According to GGA-PBE, rhombohedral ordered Hf0.25Zr0.75O2 in R-3m (remark: doubtful: it includes the strain energy of another functional's geometry) has a formation energy from the elements of -3.4 eV atom⁻¹.
At the r2SCAN meta-GGA level, LaYO3 in R-3c shows a formation energy from the elements of -3.8 eV atom⁻¹.
At the BLYP level, monoclinic MoV3O8 in C2/m (remark: doubtful: it includes the strain energy of another functional's geometry) shows a formation energy from the elements of -2.4 eV atom⁻¹.
According to r2SCAN meta-GGA, rhombohedral Sn3Zn2O5 in R-3m (remark: doubtful: it includes the strain energy of another functional's geometry) has a formation energy from the elements of -0.9 eV atom⁻¹.
According to DFT-LDA, PbTiO2Te in P4/mmm has a formation energy from the elements of -1.5 eV atom⁻¹.
At the vdW-DF-cx level, monoclinic TiPtSe4 in P2/m (remark: doubtful: it includes the strain energy of another functional's geometry) shows a formation energy from the elements of -0.7 eV atom⁻¹.
According to DFT-LDA, ZrTiS2Se2 in P3m1 has a formation energy from the elements of -1.5 eV atom⁻¹.
At the RPBE level, tetragonal Cu2MnSnTe4 in I-42m (remark: doubtful: it includes the strain energy of another functional's geometry) shows a formation energy from the elements of -0.1 eV atom⁻¹.
At the GGA-PBE level, orthorhombic LaLuAl2O6 in Imm2 shows a formation energy from the elements of -3.3 eV atom⁻¹.
At the PET-OMat-S (machine-learned potential) level, trigonal Ir2Ni in P-3m1 shows a formation energy from the elements of 0.0 eV atom⁻¹.
At the GGA-PBE level, rhombohedral ordered Sc0.8Al0.2N in R-3m (remark: doubtful: it includes the strain energy of another functional's geometry) shows a formation energy from the elements of -1.7 eV atom⁻¹.
At the GGA-PBEsol level, MgCdGaAl3O8 in R3m shows a formation energy from the elements of -2.6 eV atom⁻¹.